First-principles data

PBE0-D3(BJ)//ωB97X-D3(BJ) predicts that the gas-phase dissociative ionization e⁻ + CoCp(PF3) → CoCp⁺ + PF3 + 2 e⁻ (remark: not checked against measurements) has a 0 K thermochemical threshold energy of 8.54 eV. ωB97M-V//ωB97X-D3(BJ) predicts that the gas-phase ion-pair formation e⁻ + La(vinyl)3 → La(vinyl)2⁺ + C2H3⁻ + e⁻ (remark: not checked against measurements) has a 0 K thermochemical threshold energy of 7.47 eV. PBE0-D3(BJ)//ωB97X-D3(BJ) predicts that the gas-phase dissociative ionization e⁻ + Te(tBu)Cl → TeCl⁺ + tBu + 2 e⁻ (remark: not checked against measurements) has a 0 K thermochemical threshold energy of 10.82 eV. CCSD(T)//ωB97X-D3(BJ) gives the gas-phase ion-pair formation e⁻ + CoCp(OH2) → Co(OH2)⁺ + Cp⁻ + e⁻ (remark: not checked against measurements; some of this molecule's thresholds have a large triples correction) a 0 K thermochemical threshold energy of 8.22 eV. r²SCAN-D4//ωB97X-D3(BJ) gives the gas-phase dissociative ionization e⁻ + PtCl2(cod) → PtCl(cod) + Cl⁺ + 2 e⁻ (cod: 1,5-cyclooctadiene) (remark: not checked against measurements) a 0 K thermochemical threshold energy of 16.76 eV. ωB97M-V//ωB97X-D3(BJ) gives the gas-phase dissociative ionization e⁻ + LaEt2(OH) → LaEt2 + OH⁺ + 2 e⁻ (remark: not checked against measurements) a 0 K thermochemical threshold energy of 18.45 eV. CCSD(T)//ωB97X-D3(BJ) gives the electron-impact fragmentation of SnCl4(PH3) gas into the cation SnCl3(PH3)⁺ and the atomic anion Cl⁻ (remark: not checked against measurements) a 0 K thermochemical threshold energy of 6.84 eV. B2GP-PLYP-D3(BJ)//ωB97X-D3(BJ) predicts that the gas-phase ion-pair formation e⁻ + Zr(OMe)4(PH3) → Zr(OMe)3(PH3)⁺ + OCH3⁻ + e⁻ (remark: not checked against measurements) has a 0 K thermochemical threshold energy of 7.81 eV. r²SCAN-D4//ωB97X-D3(BJ) predicts that the gas-phase dissociative ionization e⁻ + GeH2(NMe2) → GeH2 + NMe2⁺ (rearranged) + 2 e⁻ (remark: not checked against measurements) has a 0 K thermochemical threshold energy of 8.15 eV. CCSD(T)//ωB97X-D3(BJ) gives the gas-phase dissociative electron attachment e⁻ + PtCp(OH) → Pt(OH)⁻ + Cp (remark: not checked against measurements) a 0 K thermochemical threshold energy of 1.65 eV. r²SCAN-D4//ωB97X-D3(BJ) predicts that the gas-phase dissociative ionization e⁻ + CoCp(CO)(CNMe) → Co(CO)(CNMe)⁺ + Cp + 2 e⁻ (CNMe: methyl isocyanide) (remark: not checked against measurements) has a 0 K thermochemical threshold energy of 9.77 eV. r²SCAN-D4//ωB97X-D3(BJ) predicts that the gas-phase dissociative electron attachment e⁻ + Sc(iPr)Cl2 → Sc(iPr)Cl⁻ (rearranged) + Cl (remark: not checked against measurements) has a 0 K thermochemical threshold energy of 4.53 eV. CCSD(T)//ωB97X-D3(BJ) predicts that the reaction Mn(OH)(CO)3(g) + e⁻ → Mn(CO)3⁺(g) + OH⁻(g) + e⁻ (remark: not checked against measurements; some of this molecule's thresholds have a large triples correction) has a 0 K thermochemical threshold energy of 9.53 eV. B2GP-PLYP-D3(BJ)//ωB97X-D3(BJ) gives the gas-phase dissociative electron attachment e⁻ + SePhCl → SePh⁻ + Cl (remark: not checked against measurements) a 0 K thermochemical threshold energy of 0.23 eV. B2GP-PLYP-D3(BJ)//ωB97X-D3(BJ) predicts that the gas-phase dissociative ionization e⁻ + Zr(NHMe)(NMe2)3 → Zr(NMe2)3⁺ + NHMe + 2 e⁻ (remark: not checked against measurements) has a 0 K thermochemical threshold energy of 9.10 eV. PBE0-D3(BJ)//ωB97X-D3(BJ) gives the gas-phase dissociative electron attachment e⁻ + Ti(OtBu)4 → Ti(OtBu)3⁻ + OtBu (remark: not checked against measurements) a 0 K thermochemical threshold energy of 4.08 eV.